Computed values

CH3C(O)CHC(CH2)O on Al/Cu-terminated θ-CuAl2(101)
functional: optB88-vdW//rev-vdW-DF2
remark: the same calculation in rev-vdW-DF2 missed its lab check
formation energy (gas-phase references: CH4, H2O, H2): 3.48 eV

clean (100) surface of MgO, C atom (bonded to H, O and 2 C; one of 4 alike) of intact adsorbed Ti(OiPr)4, coverage 0.57 per nm²
functional: r²SCAN+rVV10
length of the C–H bond: 1.10 Å
length of the C–O bond: 1.42 Å
length of the C–C bond: 1.52 Å
height above the topmost non-hydrogen atom of the adsorbate-free surface: 3.1 Å

addition reaction Nb((CH3)3CN)(N(CH3)2)3(g) + N2H4(g) → Nb((CH3)3CNH)(N(CH3)2)3(NH2NH)(g)
functional: r²SCAN-D4//ωB97X-D3(BJ)
remark: not checked against measurements
enthalpy of activation at 298 K (singlet pathway, from separated reactants): 52.8 kJ/mol

4H-SiC in P6_3mc, hexagonal, arsenic atom occupying a silicon lattice site paired with a boron atom occupying a carbon lattice site, 4H polytype, charge +1, spin 1/2, on the quasi-cubic site of C and the quasi-cubic site of Si, about C1 symmetry, nucleus: B with 3 Si at 1.93 to 2.00 Å and 1 As at 1.94 Å, part of the defect and with the most spin
functional: r²SCAN on HSE06 geometries
remark: probably depends on the cell's size; in a test radical the isotropic part was over 25% off the all-electron value
a_iso(¹¹B): 27.5 MHz
¹¹B anisotropic hyperfine constant b (A∥ = a + 2b): 18.4 MHz

interstitial H near the interface of amorphous Al2O3 on ZnO(11-20), 0.8 Å into the ZnO from interface 1, bonded to 1 O at charge +1, bonded to 2 Zn at charge -1
functional: DFT (r2SCAN)
remark: one site in one model; a metastable level in HSE06; the same calculation in HSE06 missed its lab check
E(0/-1) − EV, with EV of ZnO: 0.46 eV

InAl7N8 in Cm, Li on In's site, an ordered alloy
functional: r²SCAN with HSE06 band edges + a polaron self-interaction correction
remark: an unsure finite-size correction
zero-phonon line for electron capture in charge state -1: 2.41 eV
Franck–Condon shift for electron capture at charge -1: 0.74 eV
mean phonon energy ħω for electron capture at q = -1: 74 meV
Huang–Rhys factor S (lower bound, electron capture, q = -1): 9.9
configuration-coordinate crossing-point barrier for electron capture by the -1 charge state: 0.95 eV
emission FWHM at 300 K for electron capture in charge state -1: 0.58 eV

amorphous In-Ga-Zn-O (In:Ga:Zn = 5:1:6), In atom (bonded to 5 O; 2.55 Å from the defect) at interstitial H (charge +1; as a hydroxyl; nearest metals Zn at 2.4 Å, In at 2.5 Å, In at 2.6 Å, In at 2.7 Å and In at 3.0 Å)
functional: DFT (r2SCAN)
remark: such values missed their lab check, which had only other elements; a learned potential made the glass; the structure isn't a minimum in HSE06
¹¹⁵In nuclear quadrupole coupling constant (C_Q): -207 MHz
ηQ: 0.89

metathesis reaction Ni(CH2CHCH2)2 + Ga(CH3)3 → Ni(CH2CHCH2)(CH3) + Ga(CH2CHCH2)(CH3)2 in the gas phase
functional: collision-limit rate theory on PW6B95-D3(BJ)//ωB97X-D3(BJ)
remark: not checked against measurements; no saddle was found, and the real rate may be far lower
log10 k∞ at 100 °C (upper limit, k∞ in cm³ molecule⁻¹ s⁻¹): -28.0
log10 k∞ at 200 °C (upper limit, k∞ in cm³ molecule⁻¹ s⁻¹): -23.6
log10 k∞ at 300 °C (upper limit, k∞ in cm³ molecule⁻¹ s⁻¹): -20.7
log10 k∞ at 400 °C (upper limit, k∞ in cm³ molecule⁻¹ s⁻¹): -18.7

single W adatom on Si(100)-(2×1), with one OH and one H on each dimer, and every OH on the same side of the row, including any reaction with the surface
functional: DFT-PBEsol
remark: the same calculation in r2SCAN+rVV10 missed its lab check; may include a change of the surface itself; an atom lies within the surface; it reacts with the surface, and a lower structure may well be missing
Eb = E_slab + E_atom − E_slab+atom: 6.29 eV

AlN, iridium atom occupying an aluminum lattice site, net spin 3 μB at charge -1 and 2 μB at charge -2
functional: DD-r²SCAN
ε(−1/−2) − Ev: 4.88 eV
Ec − ε(−1/−2): 1.77 eV

first transition state in the aqueous cleavage of the Ge-O bond of Ge(OH)3-OSiH3 (a cluster model of SiGe's oxide) by water, 2 further explicit waters, in pure water, associative path; at this point: Ge-O forms
functional: B3LYP-D4/C-PCM
length of the Ge–O bond to the leaving group: 1.775 Å
modulus of the imaginary frequency ωi: 59 cm-1
bond-forming Ge–O distance: 2.703 Å
attack angle relative to the bond to the leaving group: 176 degrees

monoclinic (P21/c) HfO2 with Si on 6.25% of the cation sites and Sn on 6.25% of the cation sites, stress-free, one quasi-random Hf28Si2Sn2O64 cell
functional: DFT-PBEsol
mean static dielectric constant at fixed strain: 18.5
minimum principal static dielectric constant (clamped, constant strain): 15.7
intermediate principal clamped static permittivity ε^S: 18.3
largest principal low-frequency dielectric constant, clamped (fixed strain): 21.6

La interstitial in a-GeO2, Fermi level at mid-gap
functional: PBEsol on r²SCAN geometries
remark: not checked against measurements; a learned potential made the glass
thermodynamically stable charge state: 1 e

an extra Rh atom in amorphous GeSe2, charge +3, Fermi level at mid-gap, mean over cells' lowest sites
functional: HSE06 on r²SCAN geometries
remark: not checked against measurements; a learned potential made the glass; the guest binds to a flaw of the glass in some cells; the glass settled further in some cells
solution energy with a gas-phase Rh atom as reference: -2.61 eV

Ir interstitial in a-LaAlO3, charge +3, Fermi level at mid-gap, mean over cells' lowest sites
functional: r²SCAN+rVV10 on r²SCAN geometries
remark: not checked against measurements; a learned potential made the glass
insertion energy relative to bulk Ir: 4.02 eV
solution energy with a gas-phase Ir atom as reference: -3.56 eV

bixbyite In2O3, carbon atom occupying an oxygen lattice site paired with a fluorine atom occupying an oxygen lattice site, charge -1, C1 symmetry, local vibrational mode: the highest of 3
functional: DFT (r2SCAN)
KE(defect C)/KE(mode): 0.92
angle between ⟨100⟩ and the displacement of the defect C atom: 23 degrees

monoclinic HfO2, carbon atom occupying an oxygen lattice site paired with a tin atom occupying a hafnium lattice site, on the O site with 3 Hf neighbours at a mean 2.08 Å, net spin 0 μB at charge +2 and 1 μB at charge +1, in a metastable form at charge +2
functional: DD-r²SCAN
remark: a lower electronic state was found; one charge is never the lowest (negative U); such values missed their lab check
emission FWHM at 0 K for electron capture in charge state +2: 0.57 eV

Pca2₁ Hf0.5Zr0.5O2 with 3.12% Be on cation sites, compensated by vacancies on 1.56% of O sites, (111) film at +2% biaxial strain, one quasi-random Zr16Hf15BeO63 cell, uniform polarization reversal with the polar and spacer layers swapping roles
functional: r²SCAN+rVV10
remark: not checked against measurements; another path to the same state is lower
ferroelectric switching barrier: 67.7 meV per formula unit

bare Mo(110), surface Mo atom (bonded to 10 Mo, and to Ge of the adsorbate; level with the adsorbate-free surface's top heavy atom) beside reacted GeCl4 (split into Ge (on Mo) and 4 × Cl (on Mo)), coverage 0.89 per nm²
functional: RPBE ΔSCF on r²SCAN+rVV10 geometries
remark: its lab check passed, but had no case like this; other products may be lower
BE(Mo 3d5/2) relative to the Fermi edge with single-line experimental calibration: 227.62 eV
Mo 3d5/2 relative binding energy (substrate line set to zero): -0.28 eV

gaseous Si(GeH3)(NMe2)3, name: tris(dimethylamino)(germyl)silane
functional: binary-encounter-Bethe (BEB) theory on Hartree-Fock orbitals with an ωB97M-V threshold
remark: not checked against measurements
Maxwellian-averaged ionization rate coefficient at an electron temperature of 2 eV: 9.2e-16 m³/s
Maxwellian-averaged ionization rate coefficient at an electron temperature of 3 eV: 6.5e-15 m³/s
Maxwellian-averaged ionization rate coefficient at an electron temperature of 5 eV: 4e-14 m³/s
Maxwellian-averaged ionization rate coefficient at an electron temperature of 10 eV: 2.1e-13 m³/s

bare Ir(111) surface, Cl atom (bonded to 3 Ir of the surface) of the adsorbed product of the step TiCl4 → TiCl3* + Cl*, coverage 0.98 per nm²
functional: PBEsol ΔSCF on r²SCAN+rVV10 geometries
remark: its lab check passed, but had no case like this; the product may have lower forms
BE(Cl 2p3/2) relative to the Fermi edge with single-line experimental calibration: 198.88 eV

bare α-quartz SiO2(0001), closed by siloxane bridges, surface Si atom (bonded to 4 O, and to O of the adsorbate; 0.3 Å below the adsorbate-free surface's top heavy atom) beside intact adsorbed AlMe2(OiPr), coverage 0.70 per nm²
functional: r²SCAN on r²SCAN+rVV10 geometries
ground-state partial charge on Si from Bader analysis: 3.24 e
atoms-in-molecules (AIM) charge on Si with the core vacancy present and its charge counted: 3.44 e

adsorbed CH3CCHC(CH3)O → adsorbed CH3C(O)CHCCH2 + adsorbed H on η2-CuAl(001) with Al/Cu termination, lattice axes labelled so that b < c < a
functional: harmonic transition-state theory on RPBE//rev-vdW-DF2
base-10 logarithm of the forward reaction rate constant in s⁻¹ at 200 °C: 6.7
base-10 logarithm of the forward reaction rate constant in s⁻¹ at 300 °C: 7.8
base-10 logarithm of the forward reaction rate constant in s⁻¹ at 400 °C: 8.6
log10(k_rev/s⁻¹) at 300 °C, per site at unit coverages: 6.9

wurtzite ZnO in P63mc, Ag on Zn's site next to F on O's site, charge +1, spin 1/2, about Cs symmetry, nucleus: Ag with 3 O at 2.05 to 2.14 Å, part of the defect and with the most spin
functional: r²SCAN on HSE06 geometries
∫(ρ↑ − ρ↓) dV over the atom's Voronoi cell: 0.363 electrons

tetragonal P42/nmc ZrO2 with Sr and Ta substituting 6.25% and 12.5% of the cations, respectively, stress-free, one quasi-random Zr26Ta4Sr2O64 cell
functional: HSE06 on r²SCAN+rVV10 geometries
remark: not checked against measurements; the tetragonal cell is distorted, and is tetragonal only on average
calculated electronic band gap (counting any defect levels): 5.38 eV

ZrB2 in P6/mmm, hexagonal, C bound to the Zr vacancy, C next to 3 B, host B displaced off the lattice sites
functional: PBEsol on rescaled r²SCAN geometries
remark: not checked against measurements
Eb of interstitial C to the vacancy (no ZPE, Eb > 0 for attraction): 1.77 eV
energy released when the vacancy captures an interstitial C atom (positive if exothermic, with r²SCAN zero-point correction): 1.82 eV

Ga dangling bond (backed by two As and one O) with added O near the interface of Al2O3 on cation-terminated In0.5Ga0.5As(001), 0.4 Å into the In0.5Ga0.5As from interface 1, the upper cation-terminated (001) face of In0.5Ga0.5As against Al2O3
functional: HISS
remark: one site in one model; the site was built around H, so may be tight; a lower structure may be missing; the passivant also bonds to other atoms; not checked against measurements
dissociation energy for release of a free O atom, defect charge q = +1 in both initial and final states: 4.62 eV
dissociation energy for release of a free O atom, defect charge q = 0 in both initial and final states: 4.24 eV
Eb vs. free O atom (EF = EV of In0.5Ga0.5As, positive when bound): 4.62 eV
Eb vs. free O atom (EF = Ev + Eg/2 in In0.5Ga0.5As, > 0 if bound): 4.62 eV

the reaction Co(CH2CHCH2)(CO)3* → Co(CH2CHCH)(CO)3* + H* on Co/Si-terminated CoSi(100) precovered with 5.1 I per nm², 1.56 nm² cell
functional: harmonic transition-state theory on rev-vdW-DF2
remark: this method missed its lab check on clean surfaces' barriers; may be too fast, as any rise to the separated fragments isn't counted
base-10 logarithm of the forward reaction rate constant in s⁻¹ at 200 °C: -6.7
base-10 logarithm of the forward reaction rate constant in s⁻¹ at 300 °C: -3.7
base-10 logarithm of the forward reaction rate constant in s⁻¹ at 400 °C: -1.6
log10 of the reactive sticking coefficient at 300 °C, neglecting site blocking by the layer: -18.0

ZnS in F-43m, Cl on S's site at the S core of the 30° Shockley partial, Burgers vector 1/6⟨112⟩, line along ⟨110⟩, glide plane (111), core structure: glide set, unreconstructed, one defect per 15.2 Å of line
functional: DFT (r2SCAN)
nearest-neighbor distance of Cl in bulk, q = +1: 2.56 Å
net charge on the chlorine atom from Löwdin population analysis, for the bulk defect with total charge +1: -0.64 e

P substituting for Ti at the coincidence interface of C54 TiSi2(001) with bcc Ta(110), substituting on the most open Ti site, one solute atom per 1.18 nm², matched at 6:15 surface cells, rotated by 10.7°, Ta strained by 1.6% and 0.2%, with a the shortest axis and c the longest
functional: DFT (r2SCAN)
remark: not checked against measurements; an idealized interface, with no sites tried inside the Ta
solute binding energy relative to a substitutional site in bulk TiSi2, negative if bound: -3.48 eV

gaseous Zn(SiCl3)Cl, name: chloro(trichlorosilyl)zinc
functional: binary-encounter-Bethe (BEB) theory on G0W0 levels//ωB97X-D3(BJ)
remark: not checked against measurements
total EI cross section (100 eV): 18.0 Å²
total EI cross section (200 eV): 14.3 Å²
total EI cross section (500 eV): 8.57 Å²
total EI cross section (1000 eV): 5.28 Å²

SiO2 on a 4H-SiC(1-100) substrate, Si atom (bonded to 3 C at 1.85 to 1.92 Å; 1.9 Å from the defect's centre; 5.6 Å into the 4H-SiC from the interface) at a C vacancy (charge 0; 5.6 Å into the 4H-SiC from the interface) in a stack
functional: r²SCAN ΔSCF on HSE06 geometries
remark: atoms' shifts narrowly missed their lab check; one small model of the interface; the frozen core made Si's shifts 12% too large in test molecules
ΔEB(Si 2p) relative to the same atom in the defect-free system: -0.60 eV